Calculated properties

1. monoclinic In2GaAlAs4 in Cm, monoclinic, (010) facet, 10.5 Å thick film: LAK ionisation energy 5.31 eV
2. trigonal Cd3S2Se in P3m1, trigonal, (11-20) facet, 8.5 Å thick film: PBE+D3(BJ) ionisation energy 5.91 eV
3. orthorhombic SnGeO4 in Cmmm, orthorhombic, (100) facet, 12.9 Å thick film: PBEsol ionisation energy 8.00 eV
4. GeSiO4 in C2/m, (100) surface, 4.4 Å film: r2SCAN ionisation energy 6.69 eV